Computed values

| Compound | Space group | System | Functional | Remark | Result |
|---|---|---|---|---|---|
| cubic Cu | #225 | one bromine atom captured by a single vacancy, vacancies in thermal equilibrium, HBr and H$_2$ partial pressures of 1 bar each, neglecting compound formation | r²SCAN | not checked against measurements | log10 of the solubility in Br atoms per host atom (100 °C) -41.9; log10 of the solubility in Br atoms per host atom (400 °C) -25.2; log10 of the solubility in Br atoms per host atom (800 °C) -17.4 |
| adsorbate-free Mo(110) | - | band of the rock of CH3 bonded to C (mixed with the twist of CH2 bonded to C and Zn; the 5th highest in wavenumber of 5 such; one mode per cell) at the reacting site after the step ZnEt2 → ZnEt* + Et*, computational cell 1.1 nm² in area | rev-vdW-DF2 | not checked against measurements; the product may have lower forms | infrared intensity (per cell, field normal to the surface) 0.1 km/mol |